According to DFT (r2SCAN), the (110) surface plane of Sc₄PdIn₃ [No. 123] (4.6-Å-thick slab) has a surface energy σ of 1.10 J m-2.
According to DFT (r2SCAN), a Mn atom occupying a Zr lattice site (MnZr) in ScZr₂Al [No. 123] (substitution level 1/16) has a DOS within ~0.4 eV of E_F of 0.886 states/eV per atom, a degree of spin polarisation around E_F of 1.27 % and a largest single-site spin moment (m_max) of 3.826 Bohr magnetons.